Crystal, Space group, Theory, Remark, Formation energy [eV per atom]
Mg2SiTe4, "I-42m, No. 121", vdW-DF, -, -0.56
K2FeGeTe4, I-42m, r2SCAN+rVV10, -, -0.57
ordered SnP0.5As0.5, "R3m, No. 160", PBEsol, -, 0.05
Li2SnO3 (lithium stannate), "C2/c, No. 15", MS0, doubtful: it includes the strain energy of another functional's geometry, -2.00
MgSnCl6, "R-3, No. 148", HSE06, -, -1.30
Hf2Ti2CN, "Cmmm, No. 65", PET-OMAD-S (machine-learned potential), -, -1.07
CaFe2SiP, "I4mm, No. 107", HSE06, -, -0.16
TiPtS3Te, "P3m1, No. 156", r2SCAN+D3(BJ), -, -0.93
InB3N3As, "R3m, No. 160", HSE06, -, 0.03
Ga3AlAs3Bi, "R3m, No. 160", LDA, doubtful: it includes the strain energy of another functional's geometry, -0.19
TaTe2H, "R3m, No. 160", r2SCAN+D3(BJ), -, -0.48
ordered Mg0.5Hg0.5Se, "P3m1, No. 156", r2SCAN, -, -0.85
Y4Ga2O, "I4/mmm, No. 139", MACE-MPA-0 (machine-learned potential), -, -1.23
Ag3AlB8, "P6/mmm, No. 191", MS-B86bl, -, 0.31
NaIn3Sb2Te2, P-4m2, r2SCAN+SOC, -, -0.48
SnTiSe2Te2, "P3m1, No. 156", rVV10, -, -0.48